Relaxed structures from a DFT study of these cases:
- a 2-atom Mn cluster on bare MgO(100)
- a single Mn adatom on bare MgO(100)
- a 3-atom Mn cluster on bare MgO(100)
- a 4-atom Mn cluster on bare MgO(100)
- a 5-atom Mn cluster on bare MgO(100)
- a 6-atom Mn cluster on bare MgO(100)

They can include metastable forms and reference structures, such as a clean host or a free molecule. Learned potentials proposed many of the starting structures, and made any amorphous part.

A slab (Mg48Mn3O48, net moment 15 μB), relaxed in r2SCAN+rVV10 with the first 32 atoms held:
99
Lattice="11.8655 0 0 0 11.8655 0 0 0 22.7" pbc="T T F"
O 1.465 1.476 2
O 4.431 1.476 2
O 7.398 1.476 2
O 10.364 1.476 2
Mg 2.948 2.96 2.04
Mg 5.915 2.96 2.04
Mg 8.881 2.96 2.04
Mg 11.847 2.96 2.04
O 1.465 4.443 2
O 4.431 4.443 2
O 7.398 4.443 2
O 10.364 4.443 2
Mg 2.948 5.926 2.04
Mg 5.915 5.926 2.04
Mg 8.881 5.926 2.04
Mg 11.847 5.926 2.04
O 1.465 7.409 2
O 4.431 7.409 2
O 7.398 7.409 2
O 10.364 7.409 2
Mg 2.948 8.892 2.04
Mg 5.915 8.892 2.04
Mg 8.881 8.892 2.04
Mg 11.847 8.892 2.04
O 1.465 10.376 2
O 4.431 10.376 2
O 7.398 10.376 2
O 10.364 10.376 2
Mg 2.948 11.859 2.04
Mg 5.915 11.859 2.04
Mg 8.881 11.859 2.04
Mg 11.847 11.859 2.04
O 2.953 0.006 4.148
O 5.907 0.001 4.129
Mg 1.456 1.468 4.13
Mg 4.435 1.469 4.116
Mg 7.4 1.476 4.12
Mg 10.36 1.475 4.121
O 2.943 2.955 4.147
O 5.908 2.954 4.125
O 8.88 2.962 4.114
O 11.86 2.965 4.148
Mg 1.458 4.447 4.117
Mg 7.405 4.449 4.115
Mg 10.363 4.443 4.127
Mg 4.442 4.454 4.116
O 2.942 5.919 4.125
O 5.92 5.931 4.11
O 8.884 5.929 4.114
O 11.854 5.918 4.13
Mg 1.464 7.412 4.121
Mg 4.437 7.416 4.114
Mg 7.4 7.412 4.117
Mg 10.361 7.411 4.117
O 2.95 8.892 4.114
O 5.918 8.895 4.114
O 8.879 8.89 4.113
O 11.843 8.887 4.111
Mg 1.463 10.371 4.121
Mg 4.432 10.375 4.126
Mg 7.399 10.372 4.117
Mg 10.357 10.369 4.113
O 8.876 11.855 4.111
O 11.846 11.857 4.119
O 7.397 1.477 6.222
O 10.338 1.461 6.209
Mg 2.987 2.998 6.192
Mg 5.967 3 6.211
Mg 8.875 2.958 6.207
O 4.453 4.464 6.192
O 7.41 4.454 6.225
O 10.354 4.455 6.224
Mg 5.926 5.938 6.201
Mg 8.879 5.93 6.204
Mg 2.989 5.978 6.211
Mg 11.819 5.962 6.215
O 1.466 7.409 6.222
O 4.442 7.421 6.225
O 7.4 7.411 6.231
O 10.359 7.414 6.231
Mg 2.946 8.886 6.207
Mg 5.919 8.89 6.204
Mg 8.879 8.89 6.202
Mg 11.844 8.887 6.203
O 1.449 10.35 6.208
O 4.444 10.366 6.224
O 7.402 10.37 6.231
O 10.35 10.361 6.22
Mg 5.951 11.831 6.215
Mg 11.797 11.809 6.2
Mg 8.876 11.856 6.203
O 1.439 1.45 6.252
O 4.458 1.488 6.335
Mg 11.761 2.949 6.279
O 1.476 4.469 6.335
Mg 2.938 11.772 6.279
Mn 1.466 1.478 8.369
Mn 4.151 1.683 8.435
Mn 1.672 4.162 8.435

A slab (Mg48Mn3O48, net moment 3 μB), relaxed in r2SCAN+rVV10 with the first 32 atoms held:
99
Lattice="11.8655 0 0 0 11.8655 0 0 0 22.7" pbc="T T F"
O 1.465 1.476 2
O 4.431 1.476 2
O 7.398 1.476 2
O 10.364 1.476 2
Mg 2.948 2.96 2.04
Mg 5.915 2.96 2.04
Mg 8.881 2.96 2.04
Mg 11.847 2.96 2.04
O 1.465 4.443 2
O 4.431 4.443 2
O 7.398 4.443 2
O 10.364 4.443 2
Mg 2.948 5.926 2.04
Mg 5.915 5.926 2.04
Mg 8.881 5.926 2.04
Mg 11.847 5.926 2.04
O 1.465 7.409 2
O 4.431 7.409 2
O 7.398 7.409 2
O 10.364 7.409 2
Mg 2.948 8.892 2.04
Mg 5.915 8.892 2.04
Mg 8.881 8.892 2.04
Mg 11.847 8.892 2.04
O 1.465 10.376 2
O 4.431 10.376 2
O 7.398 10.376 2
O 10.364 10.376 2
Mg 2.948 11.859 2.04
Mg 5.915 11.859 2.04
Mg 8.881 11.859 2.04
Mg 11.847 11.859 2.04
Mg 1.464 1.479 4.125
Mg 4.437 1.481 4.122
Mg 7.398 1.479 4.116
Mg 10.358 1.483 4.123
O 2.943 2.952 4.13
O 5.916 2.963 4.113
O 8.879 2.963 4.113
O 11.852 2.952 4.131
Mg 1.464 4.446 4.12
Mg 4.438 4.449 4.114
Mg 7.398 4.444 4.117
Mg 10.358 4.448 4.116
O 2.953 5.926 4.111
O 5.918 5.926 4.113
O 8.877 5.926 4.113
O 11.842 5.926 4.111
Mg 1.465 7.405 4.119
Mg 4.438 7.404 4.115
Mg 7.398 7.407 4.117
Mg 10.357 7.403 4.115
O 2.943 8.9 4.13
O 5.917 8.889 4.113
O 8.88 8.889 4.113
O 11.853 8.9 4.13
Mg 1.465 10.373 4.125
Mg 4.438 10.369 4.122
Mg 7.398 10.373 4.116
Mg 10.358 10.37 4.123
O 5.914 11.859 4.114
O 8.881 11.859 4.114
O -0.001 11.859 4.164
O 2.931 11.858 4.163
O 4.454 1.493 6.215
O 7.396 1.477 6.229
O 10.338 1.493 6.212
Mg 2.995 3.026 6.213
Mg 5.926 2.964 6.202
Mg 8.869 2.964 6.203
Mg 11.799 3.025 6.227
O 7.397 4.443 6.232
O 1.466 4.455 6.208
O 4.444 4.456 6.224
O 10.351 4.457 6.225
Mg 2.946 5.926 6.203
Mg 5.92 5.926 6.202
Mg 8.876 5.926 6.202
Mg 11.849 5.926 6.204
O 1.465 7.397 6.208
O 4.444 7.395 6.225
O 7.398 7.409 6.233
O 10.351 7.396 6.224
Mg 2.995 8.827 6.22
Mg 11.801 8.827 6.216
Mg 5.926 8.888 6.203
Mg 8.87 8.888 6.203
O 4.456 10.358 6.215
O 7.398 10.375 6.229
O 10.341 10.359 6.214
Mg 5.938 11.858 6.202
Mg 8.857 11.859 6.202
O 1.465 1.523 6.335
O 1.471 10.329 6.337
Mg 3.073 11.854 6.26
Mg 11.719 11.863 6.263
Mn 1.482 1.334 8.283
Mn 1.436 10.511 8.291
Mn 1.323 0.007 10.446

A slab (Mg48Mn3O48, net moment 15 μB), relaxed in PBEsol with the first 32 atoms held:
99
Lattice="11.8655 0 0 0 11.8655 0 0 0 22.7" pbc="T T F"
O 1.465 1.476 2
O 4.431 1.476 2
O 7.398 1.476 2
O 10.364 1.476 2
Mg 2.948 2.96 2.04
Mg 5.915 2.96 2.04
Mg 8.881 2.96 2.04
Mg 11.847 2.96 2.04
O 1.465 4.443 2
O 4.431 4.443 2
O 7.398 4.443 2
O 10.364 4.443 2
Mg 2.948 5.926 2.04
Mg 5.915 5.926 2.04
Mg 8.881 5.926 2.04
Mg 11.847 5.926 2.04
O 1.465 7.409 2
O 4.431 7.409 2
O 7.398 7.409 2
O 10.364 7.409 2
Mg 2.948 8.892 2.04
Mg 5.915 8.892 2.04
Mg 8.881 8.892 2.04
Mg 11.847 8.892 2.04
O 1.465 10.376 2
O 4.431 10.376 2
O 7.398 10.376 2
O 10.364 10.376 2
Mg 2.948 11.859 2.04
Mg 5.915 11.859 2.04
Mg 8.881 11.859 2.04
Mg 11.847 11.859 2.04
O 5.907 0.001 4.145
Mg 1.455 1.466 4.139
Mg 4.436 1.468 4.125
Mg 7.4 1.476 4.136
Mg 10.36 1.474 4.137
O 5.907 2.953 4.14
O 8.88 2.962 4.128
Mg 1.457 4.448 4.125
Mg 7.404 4.448 4.13
Mg 10.364 4.443 4.142
Mg 4.444 4.455 4.129
O 2.941 5.918 4.141
O 5.92 5.932 4.123
O 8.884 5.929 4.128
O 11.854 5.918 4.145
Mg 1.464 7.411 4.136
Mg 4.436 7.416 4.129
Mg 7.401 7.412 4.13
Mg 10.362 7.41 4.131
O 2.95 8.892 4.128
O 5.917 8.895 4.127
O 8.879 8.89 4.127
O 11.843 8.887 4.125
Mg 1.463 10.372 4.137
Mg 4.431 10.375 4.141
Mg 7.399 10.373 4.131
Mg 10.358 10.37 4.128
O 8.875 11.855 4.125
O 11.845 11.857 4.134
O 2.954 0.007 4.163
O 2.943 2.955 4.158
O 11.861 2.966 4.163
O 10.336 1.462 6.24
Mg 2.989 3 6.204
Mg 5.967 3.001 6.248
Mg 8.874 2.958 6.232
O 4.454 4.466 6.217
Mg 5.927 5.939 6.225
Mg 8.879 5.931 6.229
Mg 2.99 5.979 6.248
Mg 11.819 5.962 6.248
Mg 2.947 8.885 6.232
Mg 5.92 8.89 6.229
Mg 8.879 8.89 6.227
Mg 11.844 8.887 6.228
O 1.45 10.348 6.24
Mg 5.951 11.831 6.248
Mg 11.797 11.808 6.239
Mg 8.876 11.855 6.228
O 1.439 1.45 6.268
O 7.397 1.477 6.254
Mg 11.759 2.949 6.31
O 7.411 4.455 6.255
O 10.354 4.455 6.257
O 1.466 7.409 6.254
O 4.444 7.422 6.255
O 7.4 7.412 6.261
O 10.359 7.414 6.263
O 4.444 10.365 6.256
O 7.402 10.37 6.262
O 10.349 10.36 6.251
Mg 2.937 11.77 6.31
O 4.458 1.486 6.372
O 1.474 4.469 6.372
Mn 1.497 1.508 8.338
Mn 4.097 1.739 8.42
Mn 1.728 4.109 8.42

A slab (Mg48Mn3O48, net moment 15 μB), relaxed in rev-vdW-DF2 with the first 32 atoms held:
99
Lattice="11.8655 0 0 0 11.8655 0 0 0 22.7" pbc="T T F"
O 1.465 1.476 2
O 4.431 1.476 2
O 7.398 1.476 2
O 10.364 1.476 2
Mg 2.948 2.96 2.04
Mg 5.915 2.96 2.04
Mg 8.881 2.96 2.04
Mg 11.847 2.96 2.04
O 1.465 4.443 2
O 4.431 4.443 2
O 7.398 4.443 2
O 10.364 4.443 2
Mg 2.948 5.926 2.04
Mg 5.915 5.926 2.04
Mg 8.881 5.926 2.04
Mg 11.847 5.926 2.04
O 1.465 7.409 2
O 4.431 7.409 2
O 7.398 7.409 2
O 10.364 7.409 2
Mg 2.948 8.892 2.04
Mg 5.915 8.892 2.04
Mg 8.881 8.892 2.04
Mg 11.847 8.892 2.04
O 1.465 10.376 2
O 4.431 10.376 2
O 7.398 10.376 2
O 10.364 10.376 2
Mg 2.948 11.859 2.04
Mg 5.915 11.859 2.04
Mg 8.881 11.859 2.04
Mg 11.847 11.859 2.04
Mg 4.436 1.469 4.141
O 8.881 2.962 4.144
Mg 1.458 4.447 4.141
Mg 7.404 4.448 4.146
Mg 4.442 4.454 4.147
O 5.92 5.931 4.14
O 8.884 5.928 4.145
Mg 4.436 7.415 4.145
Mg 7.4 7.412 4.147
Mg 10.362 7.41 4.148
O 2.951 8.892 4.144
O 5.917 8.895 4.144
O 8.879 8.89 4.144
O 11.843 8.887 4.141
Mg 7.399 10.373 4.148
Mg 10.358 10.37 4.144
O 8.876 11.855 4.142
O 11.846 11.858 4.15
O 2.954 0.007 4.178
O 5.906 0.001 4.162
Mg 1.456 1.467 4.156
Mg 7.4 1.476 4.152
Mg 10.36 1.475 4.152
O 2.943 2.954 4.178
O 5.907 2.953 4.157
O 11.861 2.965 4.178
Mg 10.363 4.443 4.158
O 2.941 5.918 4.157
O 11.855 5.918 4.162
Mg 1.464 7.412 4.152
Mg 1.463 10.372 4.152
Mg 4.432 10.375 4.157
Mg 2.984 2.996 6.244
O 4.451 4.462 6.249
O 1.442 1.453 6.309
O 7.398 1.477 6.28
O 10.341 1.463 6.268
Mg 11.766 2.95 6.336
Mg 5.965 2.998 6.28
Mg 8.875 2.958 6.268
O 7.409 4.454 6.285
O 10.357 4.453 6.286
Mg 5.926 5.937 6.263
Mg 8.879 5.93 6.266
Mg 2.986 5.976 6.28
Mg 11.822 5.961 6.282
O 1.466 7.41 6.28
O 4.442 7.421 6.285
O 7.4 7.411 6.291
O 10.359 7.413 6.292
Mg 2.947 8.886 6.268
Mg 5.919 8.89 6.266
Mg 8.879 8.89 6.265
Mg 11.844 8.888 6.265
O 1.452 10.353 6.268
O 4.442 10.368 6.285
O 7.402 10.371 6.292
O 10.35 10.361 6.28
Mg 2.939 11.777 6.336
Mg 5.949 11.833 6.282
Mg 11.799 11.811 6.269
Mg 8.876 11.856 6.265
O 4.453 1.485 6.412
O 1.473 4.465 6.411
Mn 1.477 1.488 8.431
Mn 4.113 1.739 8.508
Mn 1.726 4.124 8.507

A slab (Mg48Mn3O48, net moment 3 μB), relaxed in PBEsol with the first 32 atoms held:
99
Lattice="11.8655 0 0 0 11.8655 0 0 0 22.7" pbc="T T F"
O 1.465 1.476 2
O 4.431 1.476 2
O 7.398 1.476 2
O 10.364 1.476 2
Mg 2.948 2.96 2.04
Mg 5.915 2.96 2.04
Mg 8.881 2.96 2.04
Mg 11.847 2.96 2.04
O 1.465 4.443 2
O 4.431 4.443 2
O 7.398 4.443 2
O 10.364 4.443 2
Mg 2.948 5.926 2.04
Mg 5.915 5.926 2.04
Mg 8.881 5.926 2.04
Mg 11.847 5.926 2.04
O 1.465 7.409 2
O 4.431 7.409 2
O 7.398 7.409 2
O 10.364 7.409 2
Mg 2.948 8.892 2.04
Mg 5.915 8.892 2.04
Mg 8.881 8.892 2.04
Mg 11.847 8.892 2.04
O 1.465 10.376 2
O 4.431 10.376 2
O 7.398 10.376 2
O 10.364 10.376 2
Mg 2.948 11.859 2.04
Mg 5.915 11.859 2.04
Mg 8.881 11.859 2.04
Mg 11.847 11.859 2.04
Mg 1.465 1.48 4.135
Mg 4.437 1.483 4.137
Mg 7.398 1.48 4.127
Mg 10.359 1.483 4.137
O 2.943 2.952 4.147
O 5.917 2.964 4.125
O 8.879 2.964 4.125
O 11.852 2.952 4.147
Mg 1.465 4.444 4.138
Mg 4.436 4.447 4.13
Mg 7.398 4.445 4.129
Mg 10.359 4.447 4.13
O 2.953 5.926 4.125
O 5.918 5.926 4.126
O 8.877 5.926 4.126
O 11.842 5.926 4.125
Mg 1.465 7.408 4.138
Mg 4.436 7.405 4.13
Mg 7.398 7.407 4.129
Mg 10.359 7.405 4.13
O 2.943 8.9 4.147
O 5.917 8.888 4.125
O 8.879 8.888 4.125
O 11.852 8.9 4.148
Mg 1.465 10.372 4.135
Mg 4.437 10.369 4.137
Mg 7.398 10.373 4.127
Mg 10.359 10.369 4.137
O 5.915 11.859 4.125
O 8.881 11.859 4.125
O 2.931 11.859 4.179
O 11.864 11.859 4.179
O 4.463 1.493 6.242
O 10.332 1.494 6.242
Mg 5.928 2.964 6.225
Mg 8.867 2.965 6.225
O 1.465 4.457 6.241
Mg 2.947 5.926 6.227
Mg 5.92 5.926 6.226
Mg 8.875 5.926 6.226
Mg 11.849 5.926 6.227
O 1.465 7.395 6.241
Mg 5.928 8.887 6.225
Mg 8.868 8.888 6.225
O 4.464 10.358 6.242
O 10.332 10.358 6.242
Mg 5.942 11.859 6.222
Mg 8.853 11.859 6.222
O 1.465 1.527 6.348
O 7.398 1.477 6.257
Mg 2.999 3.027 6.262
Mg 11.796 3.027 6.263
O 7.398 4.443 6.262
O 4.447 4.458 6.257
O 10.348 4.458 6.257
O 4.448 7.394 6.257
O 7.398 7.409 6.263
O 10.348 7.394 6.257
Mg 2.999 8.825 6.262
Mg 11.796 8.825 6.263
O 1.467 10.324 6.349
O 7.398 10.375 6.258
Mg 3.088 11.858 6.289
Mg 11.706 11.859 6.291
Mn 1.465 1.29 8.23
Mn 1.461 10.563 8.229
Mn 1.434 11.858 10.214

A slab (Mg48Mn3O48, net moment 3 μB), relaxed in rev-vdW-DF2 with the first 32 atoms held:
99
Lattice="11.8655 0 0 0 11.8655 0 0 0 22.7" pbc="T T F"
O 1.465 1.476 2
O 4.431 1.476 2
O 7.398 1.476 2
O 10.364 1.476 2
Mg 2.948 2.96 2.04
Mg 5.915 2.96 2.04
Mg 8.881 2.96 2.04
Mg 11.847 2.96 2.04
O 1.465 4.443 2
O 4.431 4.443 2
O 7.398 4.443 2
O 10.364 4.443 2
Mg 2.948 5.926 2.04
Mg 5.915 5.926 2.04
Mg 8.881 5.926 2.04
Mg 11.847 5.926 2.04
O 1.465 7.409 2
O 4.431 7.409 2
O 7.398 7.409 2
O 10.364 7.409 2
Mg 2.948 8.892 2.04
Mg 5.915 8.892 2.04
Mg 8.881 8.892 2.04
Mg 11.847 8.892 2.04
O 1.465 10.376 2
O 4.431 10.376 2
O 7.398 10.376 2
O 10.364 10.376 2
Mg 2.948 11.859 2.04
Mg 5.915 11.859 2.04
Mg 8.881 11.859 2.04
Mg 11.847 11.859 2.04
Mg 7.398 1.479 4.143
O 5.917 2.963 4.142
O 8.879 2.963 4.142
Mg 4.436 4.447 4.146
Mg 7.398 4.445 4.145
Mg 10.359 4.447 4.146
O 2.953 5.926 4.141
O 5.918 5.926 4.143
O 8.878 5.926 4.143
O 11.842 5.926 4.141
Mg 4.436 7.405 4.146
Mg 7.398 7.407 4.145
Mg 10.36 7.405 4.146
O 5.917 8.888 4.141
O 8.879 8.889 4.142
Mg 1.465 10.371 4.15
Mg 7.398 10.372 4.143
O 5.915 11.859 4.142
O 8.881 11.859 4.142
Mg 1.465 1.481 4.15
Mg 4.436 1.482 4.154
Mg 10.358 1.483 4.154
O 2.942 2.951 4.164
O 11.853 2.951 4.164
Mg 1.465 4.445 4.153
Mg 1.465 7.407 4.154
O 2.942 8.901 4.164
O 11.853 8.901 4.164
Mg 4.437 10.369 4.155
Mg 10.359 10.369 4.154
O 0 11.859 4.197
O 2.929 11.859 4.197
O 4.458 1.492 6.271
O 7.398 1.477 6.288
O 10.337 1.493 6.271
Mg 2.995 3.023 6.295
Mg 5.926 2.964 6.262
Mg 8.869 2.965 6.262
Mg 11.8 3.023 6.293
O 7.398 4.443 6.292
O 1.465 4.455 6.268
O 4.446 4.457 6.286
O 10.349 4.457 6.286
Mg 2.946 5.926 6.264
Mg 5.92 5.926 6.263
Mg 8.876 5.926 6.263
Mg 11.849 5.926 6.264
O 1.465 7.397 6.269
O 4.446 7.395 6.286
O 7.398 7.409 6.291
O 10.349 7.395 6.286
Mg 2.996 8.829 6.295
Mg 11.8 8.829 6.297
Mg 5.927 8.888 6.262
Mg 8.869 8.888 6.262
O 4.46 10.36 6.269
O 7.398 10.375 6.287
O 10.337 10.36 6.27
Mg 3.075 11.858 6.322
Mg 5.939 11.859 6.258
Mg 8.856 11.859 6.259
Mg 11.719 11.86 6.321
O 1.464 1.52 6.396
O 1.466 10.33 6.397
Mn 1.467 1.311 8.315
Mn 1.463 10.55 8.309
Mn 1.449 11.826 10.347

A slab (Mg48Mn4O48), relaxed in r2SCAN+rVV10 with the first 32 atoms held:
100
Lattice="11.8655 0 0 0 11.8655 0 0 0 22.7" pbc="T T F"
O 1.465 1.476 2
O 4.431 1.476 2
O 7.398 1.476 2
O 10.364 1.476 2
Mg 2.948 2.96 2.04
Mg 5.915 2.96 2.04
Mg 8.881 2.96 2.04
Mg 11.847 2.96 2.04
O 1.465 4.443 2
O 4.431 4.443 2
O 7.398 4.443 2
O 10.364 4.443 2
Mg 2.948 5.926 2.04
Mg 5.915 5.926 2.04
Mg 8.881 5.926 2.04
Mg 11.847 5.926 2.04
O 1.465 7.409 2
O 4.431 7.409 2
O 7.398 7.409 2
O 10.364 7.409 2
Mg 2.948 8.892 2.04
Mg 5.915 8.892 2.04
Mg 8.881 8.892 2.04
Mg 11.847 8.892 2.04
O 1.465 10.376 2
O 4.431 10.376 2
O 7.398 10.376 2
O 10.364 10.376 2
Mg 2.948 11.859 2.04
Mg 5.915 11.859 2.04
Mg 8.881 11.859 2.04
Mg 11.847 11.859 2.04
Mg 1.461 1.482 4.116
Mg 4.436 1.482 4.117
Mg 7.403 1.481 4.113
Mg 10.359 1.481 4.112
O 2.948 2.96 4.108
O 5.92 2.96 4.107
O 8.881 2.96 4.109
O 11.842 2.96 4.107
Mg 1.461 4.437 4.117
Mg 4.436 4.437 4.117
Mg 7.403 4.438 4.112
Mg 10.359 4.438 4.113
O 2.948 5.94 4.14
O 5.912 5.929 4.122
O 8.881 5.921 4.107
O 11.85 5.929 4.122
Mg 1.455 7.399 4.12
Mg 4.442 7.399 4.12
Mg 7.404 7.405 4.117
Mg 10.358 7.405 4.117
O 5.9 8.892 4.14
O 8.881 8.892 4.108
O 11.861 8.892 4.14
Mg 1.455 10.386 4.12
Mg 4.442 10.386 4.119
Mg 7.404 10.38 4.117
Mg 10.358 10.38 4.117
O 2.948 11.844 4.14
O 5.912 11.856 4.122
O 8.881 11.864 4.107
O 11.85 11.856 4.122
O 2.948 8.892 4.154
Mg 5.956 0.035 6.211
Mg 11.806 0.035 6.211
Mg 2.948 0.09 6.244
O 1.454 1.493 6.205
O 4.443 1.493 6.205
O 7.407 1.485 6.218
O 10.355 1.485 6.218
Mg 2.948 2.959 6.202
Mg 5.919 2.96 6.2
Mg 8.881 2.96 6.198
Mg 11.843 2.959 6.2
O 1.454 4.426 6.205
O 4.443 4.426 6.205
O 7.407 4.434 6.219
O 10.355 4.434 6.219
Mg 2.948 5.829 6.244
Mg 5.956 5.884 6.212
Mg 8.881 5.921 6.201
Mg 11.806 5.884 6.212
O 7.414 7.398 6.205
O 10.347 7.398 6.205
Mg 2.949 8.892 6.188
Mg 6.011 8.893 6.244
Mg 8.881 8.892 6.202
Mg 11.751 8.892 6.243
O 7.415 10.387 6.205
O 10.348 10.387 6.205
Mg 8.881 11.863 6.2
O 1.44 7.383 6.28
O 4.457 7.384 6.28
O 1.44 10.401 6.28
O 4.457 10.401 6.28
Mn 1.659 7.603 8.38
Mn 4.238 7.603 8.379
Mn 1.659 10.182 8.379
Mn 4.238 10.182 8.38

A slab (Mg48Mn4O48), relaxed in r2SCAN+rVV10 with the first 32 atoms held:
100
Lattice="11.8655 0 0 0 11.8655 0 0 0 22.7" pbc="T T F"
O 1.465 1.476 2
O 4.431 1.476 2
O 7.398 1.476 2
O 10.364 1.476 2
Mg 2.948 2.96 2.04
Mg 5.915 2.96 2.04
Mg 8.881 2.96 2.04
Mg 11.847 2.96 2.04
O 1.465 4.443 2
O 4.431 4.443 2
O 7.398 4.443 2
O 10.364 4.443 2
Mg 2.948 5.926 2.04
Mg 5.915 5.926 2.04
Mg 8.881 5.926 2.04
Mg 11.847 5.926 2.04
O 1.465 7.409 2
O 4.431 7.409 2
O 7.398 7.409 2
O 10.364 7.409 2
Mg 2.948 8.892 2.04
Mg 5.915 8.892 2.04
Mg 8.881 8.892 2.04
Mg 11.847 8.892 2.04
O 1.465 10.376 2
O 4.431 10.376 2
O 7.398 10.376 2
O 10.364 10.376 2
Mg 2.948 11.859 2.04
Mg 5.915 11.859 2.04
Mg 8.881 11.859 2.04
Mg 11.847 11.859 2.04
Mg 1.461 1.471 4.12
Mg 4.436 1.47 4.121
Mg 7.402 1.472 4.117
Mg 10.36 1.472 4.116
O 2.949 2.972 4.143
O 5.912 2.962 4.125
O 8.881 2.954 4.112
O 11.849 2.962 4.124
Mg 1.453 4.431 4.12
Mg 4.444 4.43 4.121
Mg 7.404 4.437 4.121
Mg 10.359 4.439 4.121
O 5.902 5.925 4.144
O 8.881 5.926 4.113
O 11.86 5.927 4.142
Mg 1.452 7.422 4.122
Mg 4.444 7.421 4.123
Mg 7.403 7.415 4.121
Mg 10.358 7.414 4.122
O 2.947 8.88 4.144
O 5.913 8.89 4.123
O 8.881 8.897 4.112
O 11.849 8.89 4.125
Mg 1.459 10.382 4.122
Mg 4.437 10.381 4.12
Mg 7.402 10.38 4.117
Mg 10.36 10.38 4.117
O 2.948 11.859 4.113
O 5.92 11.858 4.112
O 8.881 11.859 4.114
O 11.842 11.859 4.112
O 2.948 5.926 4.158
O 1.453 1.461 6.215
O 4.442 1.459 6.216
O 7.406 1.468 6.231
O 10.356 1.468 6.229
Mg 5.955 2.917 6.226
Mg 11.805 2.916 6.222
Mg 8.881 2.954 6.208
O 7.415 4.431 6.216
O 10.348 4.431 6.216
Mg 2.944 5.922 6.183
Mg 8.882 5.927 6.211
O 7.414 7.421 6.216
O 10.347 7.42 6.217
Mg 5.958 8.936 6.228
Mg 8.881 8.898 6.208
Mg 11.804 8.933 6.227
O 1.453 10.393 6.216
O 4.443 10.392 6.216
O 7.407 10.385 6.231
O 10.356 10.383 6.231
Mg 2.948 11.86 6.21
Mg 5.919 11.859 6.208
Mg 8.881 11.859 6.209
Mg 11.841 11.859 6.208
Mg 2.95 2.859 6.254
O 1.439 4.417 6.283
O 4.456 4.416 6.289
Mg 6.019 5.925 6.251
Mg 11.747 5.927 6.254
O 1.438 7.434 6.289
O 4.459 7.437 6.285
Mg 2.947 8.996 6.251
Mn 1.651 4.629 8.393
Mn 4.239 4.643 8.383
Mn 1.665 7.217 8.384
Mn 4.251 7.228 8.367

A slab (Mg48Mn4O48), relaxed in r2SCAN+rVV10 with the first 32 atoms held:
100
Lattice="11.8655 0 0 0 11.8655 0 0 0 22.7" pbc="T T F"
O 1.465 1.476 2
O 4.431 1.476 2
O 7.398 1.476 2
O 10.364 1.476 2
Mg 2.948 2.96 2.04
Mg 5.915 2.96 2.04
Mg 8.881 2.96 2.04
Mg 11.847 2.96 2.04
O 1.465 4.443 2
O 4.431 4.443 2
O 7.398 4.443 2
O 10.364 4.443 2
Mg 2.948 5.926 2.04
Mg 5.915 5.926 2.04
Mg 8.881 5.926 2.04
Mg 11.847 5.926 2.04
O 1.465 7.409 2
O 4.431 7.409 2
O 7.398 7.409 2
O 10.364 7.409 2
Mg 2.948 8.892 2.04
Mg 5.915 8.892 2.04
Mg 8.881 8.892 2.04
Mg 11.847 8.892 2.04
O 1.465 10.376 2
O 4.431 10.376 2
O 7.398 10.376 2
O 10.364 10.376 2
Mg 2.948 11.859 2.04
Mg 5.915 11.859 2.04
Mg 8.881 11.859 2.04
Mg 11.847 11.859 2.04
O 5.921 -0.001 4.127
O 11.84 -0.001 4.127
Mg 1.468 1.478 4.12
Mg 4.428 1.478 4.12
Mg 7.396 1.479 4.124
Mg 10.366 1.479 4.124
O 2.948 2.962 4.113
O 5.921 2.952 4.13
O 11.841 2.952 4.13
Mg 7.395 4.449 4.121
Mg 10.367 4.449 4.122
Mg 1.47 4.45 4.115
Mg 4.427 4.45 4.115
O 2.948 5.929 4.112
O 5.909 5.929 4.109
O 8.881 5.928 4.109
O 11.852 5.929 4.11
Mg 1.466 7.408 4.115
Mg 4.43 7.409 4.115
Mg 7.396 7.408 4.115
Mg 10.366 7.408 4.115
O 2.948 8.889 4.111
O 5.91 8.891 4.111
O 8.881 8.894 4.111
O 11.851 8.891 4.111
Mg 1.471 10.367 4.113
Mg 4.425 10.367 4.113
Mg 7.393 10.367 4.119
Mg 10.369 10.367 4.119
O 2.948 11.856 4.113
O 8.881 0.013 4.161
O 8.881 2.937 4.168
O 1.472 1.476 6.221
O 4.424 1.476 6.22
Mg 0.037 3.012 6.215
Mg 2.948 2.961 6.203
Mg 5.86 3.013 6.214
O 1.478 4.455 6.223
O 4.418 4.455 6.223
O 7.378 4.471 6.193
O 10.383 4.47 6.193
Mg 2.948 5.931 6.2
Mg 5.912 5.938 6.2
Mg 8.881 5.946 6.202
Mg 11.85 5.937 6.2
O 1.466 7.409 6.23
O 4.431 7.41 6.23
O 7.397 7.411 6.227
O 10.364 7.411 6.227
Mg 2.948 8.886 6.198
Mg 5.912 8.88 6.2
Mg 8.881 8.87 6.202
Mg 11.85 8.88 6.2
O 1.478 10.363 6.223
O 4.418 10.363 6.223
O 7.382 10.354 6.205
O 10.38 10.354 6.205
Mg 8.881 11.74 6.249
Mg 0.042 11.807 6.202
Mg 5.854 11.807 6.202
Mg 2.948 11.859 6.202
O 7.338 1.466 6.348
O 10.424 1.466 6.348
Mg 8.881 3.085 6.291
Mn 7.52 1.422 8.335
Mn 10.242 1.422 8.335
Mn 8.881 3.227 9.677
Mn 8.881 0.76 10.45
